Crystal & Space group & Case & Functional & Remark & Result \\
\hline
Fm-3m LiF(100) on Ia-3 Sc2O3(110) & - & - & r2SCAN+rVV10 with HSE06 band edges & - & band offset VBM(LiF) − VBM(Sc$_{2}$O$_{3}$) -2.97 eV; band offset CBM(LiF) − CBM(Sc$_{2}$O$_{3}$) 3.19 eV \\
AlAs (110)/Li$_{2}$S (110) & - & - & r2SCAN+rVV10 & - & work of separation (WoS) 1.39 J/m2; minimum atom–atom distance between film and substrate 2.38 Å; potential step due to the interface dipole 1.65 eV \\
PtSe$_{2}$/ZrS$_{2}$ heterobilayer & - & - & r2SCAN+rVV10 with HSE06 band edges & this method failed a lab check: barrier for holes & band offset VBM(ZrS$_{2}$) − VBM(PtSe$_{2}$) -1.06 eV \\
Ag (100)/SrSnO$_{3}$ (010) & - & - & r2SCAN+rVV10 & - & minimum atom–atom distance between film and substrate 2.30 Å; potential step due to the interface dipole -0.0690 eV \\
P63/mmc BN(0001) on Immm CsS(011) & - & - & r2SCAN+rVV10 & - & work of separation (WoS) 0.237 J/m2; minimum atom–atom distance between film and substrate 3.38 Å; potential step due to the interface dipole 0.187 eV \\
L12 FeNi3 & Pm-3m & - & r2SCAN meta-GGA & - & epitaxial strain on MgO(001) at the optimal symmetry-conserving lattice match 15.4 %; smallest commensurate supercell area on MgO(001) with strain ≤ 2% 115 Å²; lattice mismatch strain with MgO(001) for the best simple match that retains symmetry 15.4 %; misfit strain for the best simple lattice match to MgO(001) 15.4 % \\
Pm-3m BaMoO3(100) on F-43m AlSb(100) & - & - & r2SCAN+rVV10 & this method failed a lab check: work of separation & work of separation (WoS) 1.17 J/m2 \\
Ga$_{0.625}$Al$_{0.375}$N/Ga$_{0.75}$In$_{0.25}$N heterojunction, (0001) orientation, at the in-plane lattice constant of In$_{0.125}$Ga$_{0.875}$N & - & - & HSE06 + SOC & - & band offset CBM(In$_{0.25}$Ga$_{0.75}$N) − CBM(Al$_{0.375}$Ga$_{0.625}$N) -0.997 eV; theoretical band gap E$_{g}$ of Ga0.625Al0.375N 3.64 eV; theoretical band gap E$_{g}$ of Ga0.75In0.25N 2.29 eV \\
rhombohedral Ta$_{3}$CoB$_{5}$ & No. 155 & (01$\bar{1}$2) surface, no spin & r2SCAN meta-GGA & - & surface energy γ 2.96 J/m2 \\
tetragonal NaCuTa$_{2}$O$_{6}$ & No. 137 & - & r2SCAN meta-GGA & - & formation enthalpy -2.56 eV/atom \\
Au (111)/SnO$_{2}$ (100), lattice match 3 & - & - & r2SCAN+rVV10 & - & minimum atom–atom distance between film and substrate 2.28 Å; potential step due to the interface dipole -1.04 eV \\
CuPN$_{2}$ (100) covered by BaF$_{2}$ (111) & - & - & r2SCAN+rVV10 with HSE06 band edges & - & band offset VBM(BaF$_{2}$) − VBM(CuPN$_{2}$) -3.61 eV; band offset CBM(BaF$_{2}$) − CBM(CuPN$_{2}$) 1.94 eV \\
VN (100)/ML SnO & - & - & r2SCAN+rVV10 & - & unrelaxed work of separation W$_{sep}$ 0.533 J/m2; interlayer distance 2.94 Å; work function Φ of the contact 3.78 eV; vacuum level (VL) shift due to the added sheet -0.166 eV \\
Pnma Ni2Si(001) on R3m ZrCl2(0001) & - & - & r2SCAN+rVV10 & this method failed a lab check: work of separation & work of separation (WoS) 0.387 J/m2 \\
TiN (100)/ML SnS$_{2}$ & - & - & r2SCAN+rVV10 with HSE06 band edges & this method failed a lab check: a barrier's change between two contacts, against spectra & E$_{c}$ − E$_{F}$ at the interface 0.133 eV; E$_{F}$ − E$_{v}$ at the interface 2.33 eV \\
zircon-type HfSiO$_{4}$ (101)–W (110) interface & - & - & r2SCAN+rVV10 & - & interfacial distance 2.20 Å \\